Computed values

Within PET-OMat-S (machine-learned potential), Cu3Au-type CrPt₃ (under biaxial strain of +1.5% in the (110) plane) is found to have an energy relative to the unstrained cell of 7.471 meV/atom and a mean in-plane stress, positive in tension of 5.286 GPa. Within DFT-r2SCAN, Pb3 Se4 Sr1 (space group Cmmm, #65) (lattice parameters set to SrPb₃S₄ values) is found to have a mean distance to the nearest neighbour of 2.997 Å and a mean distance from the Se site to its 6 nearest neighbours of 2.999 Å. Within DFT (LDA), As4 Cu1 Zr2 (space group P4̄m2, #115) is found to have a formation energy of -0.77 eV/atom. W3RuCN (space group C2) was studied in DFT-HSE06, where its density of states within about 0.4 eV of the Fermi level equals 0.376 states/eV per atom.